First-principles data

protonolysis reaction B(CH<sub>3</sub>)<sub>3</sub>(g) + HBr(g) → BBr(CH<sub>3</sub>)<sub>2</sub>(g) + CH<sub>4</sub>(g) / CCSD(T)//ωB97X-D3(BJ) (remark: the same calculation in ωB97M-V missed its lab check on activation energies; its basis overbinds saddles with such heavy atoms, so the barrier is probably too low) / activation enthalpy at 298 K (from separated reactants, singlet path) 68.6 kJ/mol
amorphous In-Ga-O with In:Ga = 1:5, O atom (bonded to 3 Ga; 3.56 Å from the defect) at interstitial H (charge +1; as a hydroxyl; nearest metals Ga at 2.3 Å, Ga at 2.5 Å, Ga at 2.6 Å, Ga at 3.0 Å and Ga at 3.2 Å) / LAK on r²SCAN geometries (remark: such values missed their lab check; a learned potential made the glass) / quadrupole coupling C_Q of ¹⁷O 5.26 MHz
reaction Rh(EtCp)(cod)* → Rh(EtCp)* + cod* on Rh(211), cod: 1,5-cyclooctadiene / harmonic transition-state theory on rev-vdW-DF2 (remark: this method missed its lab check on barriers; the barrier may be far too high, as the path may not begin at the reactant's lowest pose; DFT didn't follow the whole path) / log10 of the reaction probability per collision from the gas (300 °C) 0.0
zinc-blende GaP in F-43m, Zn on Ga's site next to Zn on Ga's site, charge -1, spin 1/2, about C2v symmetry, nucleus: P with 2 Ga at 2.32 Å and 2 Zn at 2.39 Å, with the most spin / PBEsol on HSE06 geometries (remark: probably depends on the cell's size; the isotropic part lacks core polarization; in a test radical the isotropic part was over 25% off the all-electron value) / isotropic ³¹P hyperfine coupling a 30.6 MHz / axial ³¹P hyperfine coupling b (A∥ = a + 2b) 54.2 MHz
Mo<sub>3</sub>Al in Pm-3n, K diffusing by the vacancy mechanism, on Mo's site, paired with a vacancy of Mo, rich limits set by the pure elements or spontaneous vacancies, ignoring other compounds / PBEsol on r²SCAN geometries (remark: the same calculation in r2SCAN missed its lab check; diffusion in real samples may be far faster) / activation energy of diffusion with equilibrium vacancies (Mo-rich) 5.54 eV / activation energy of diffusion with equilibrium vacancies (Al-rich) 5.22 eV
monolayer SiSe in the SnS structure, second-lowest form kept from a search in a 2×2 cell, on the polar form's lattice, space group P21/m / r²SCAN+rVV10 (remark: not checked against measurements; the gap closes away from the polar form, so it's sensitive to the k-mesh; the gap closes, so it's sensitive to the k-mesh; only roughly relaxed, and may have returned to the polar or another known form) / energy relative to the polar form -526.00 meV per 4-atom cell
the reaction Mo((CH3)3CN)2(CH3NCH2)(N(CH3)2)* → Mo((CH3)3CN)2(N(CH3)2)* + CH3NCH2* on Mo/Si-terminated tetragonal MoSi2(110) / RPBE//rev-vdW-DF2 (remark: this method puts whole depositions too far uphill) / reaction energy (each species adsorbed separately) -1.66 eV
protonolysis reaction Pt(OH)F<sub>5</sub>(g) + H<sub>2</sub>O(g) → Pt(OH)<sub>2</sub>F<sub>4</sub>(g) + HF(g) / ωB97X-D3(BJ) / Pt-F distance (reacting bond in the first reactant) 1.87 Å / Pt-F Mayer bond order (reacting bond in the first reactant) 0.81 / Hirshfeld charge on the Pt in the first reactant 0.97 e / H-O distance (reacting bond in the second reactant) 0.96 Å / H-O Mayer bond order (reacting bond in the second reactant) 1.00
amorphous HfO2 with 6.7 OH per nm², band of the Hf-O stretch of OH bonded to Hf (mixed with the bend of OH bonded to Hf; 2 modes per cell) at the reacting site before the step O-H* + HfCl4 → O-HfCl3* + HCl, 1.2 nm² cell / PBEsol (remark: one small patch, and a learned potential made the glass) / mean length of the stretching bonds 2.013 Å
GeO<sub>2</sub> (amorphous), one NH3 molecule, at one cell's bottleneck, in a ring of 11 Ge and 11 O atoms, centred 1.67 Å from the nearest atom of the undisturbed glass, closest contact H to O 2.16 Å / r²SCAN+rVV10 (remark: a learned potential made the glass; a lower path may be missing) / length of the hop over the barrier 1.7 Å / largest net move of an atom of the glass in the hop over the barrier 0.9 Å / barrier of that single hop from its shallower side (at coarser settings) 0.40 eV / barrier of that single hop from its deeper side (at coarser settings) 0.59 eV
Sn-substituted InSb (F-43m, 6.25% Sn occupancy on the In site, 9.0×10²⁰ cm⁻³), periodic array of neutral dopants, at the undoped r2SCAN+rVV10 lattice, no spin-orbit coupling / TASK on r²SCAN geometries (remark: the same calculation in HSE06 missed its lab check) / calculated change in the band gap (undoped host with as many electrons in jellium) -0.018 eV
rutile TiO<sub>2</sub> in P4<sub>2</sub>/mnm, Co<sub>Ti</sub> defect, charge 0, spin 1/2, about C1 symmetry, nucleus: Ti with 6 O at 1.88 to 2.01 Å, 3.5 Å from the atom with the most spin / DD-PBE0 on HSE06 geometries (remark: not checked against measurements; a lower, rearranged state exists) / quadrupole coupling eQVzz/h of ⁴⁷Ti -21.6 MHz
tetragonal SrTiO<sub>3</sub>, Tc<sub>Ti</sub> defect, charge +2, spin 1/2, about C1 symmetry / PBEsol on HSE06 geometries (remark: some of the distortion may be the host's own) / net spin on all the O atoms 0.32 electrons / net spin on all the Sr atoms 0.01 electrons / net spin on all the Tc atoms 0.59 electrons / net spin on all the Ti atoms 0.08 electrons
CH<sub>2</sub>C(C)CH<sub>2</sub>(a) → CH<sub>2</sub>CC(a) + CH<sub>2</sub>(a) at the Al-terminated Ni<sub>2</sub>Al<sub>3</sub>(10-11) surface / optB88-vdW//rev-vdW-DF2 (remark: the same calculation in rev-vdW-DF2 missed its lab check) / activation barrier from the adsorbed reactant 1.52 eV
diamond-cubic Ge in Fd-3m, Ga<sub>Ge</sub>–Li<sub>i</sub> pair, at the measured lattice, charge 0, atom: Ga with 4 Ge at 2.39 to 2.48 Å and 1 Li at 2.49 Å, part of the defect / PBEsol ΔSCF on r²SCAN geometries (remark: such values missed their lab check, which had only other elements; one k-point can split like atoms by about 0.3 eV) / core-level Ga 2p binding-energy shift (relative to Ga on Ge's site at charge -1) 0.37 eV
an As dangling bond (backed by one Al, one Ga and one In) near the interface of Al2O3 on As-terminated In0.5Ga0.5As(001), 1.1 Å into the In0.5Ga0.5As from interface 1, the upper As-terminated (001) face of In0.5Ga0.5As against Al2O3, total charge 0, reaction: As-H + H2O → As-OH + H2 / RPBE (remark: one path at one site in one model; an end point may not be fully relaxed; may include a change elsewhere in the stack; the path dips below its end; not checked against measurements) / energy of the final state relative to the neutral passivated site alone and H2O in the gas 1.91 eV